First-principles data

* cubic gallium arsenide: DFT (PBE) Vickers hardness (empirical estimate) 5.976 GPa, longitudinal speed of sound in a polycrystal 4.789 km/s, transverse speed of sound in a polycrystal 2.812 km/s, elastic Debye temperature 321.8 K [measured: Knoop hardness 750 kgf/mm² (300 K), longitudinal speed of sound 5.2 km/s (293 K), transverse speed of sound 3.35 km/s (300 K), Debye temperature 344 K (zincblende, 300 K)]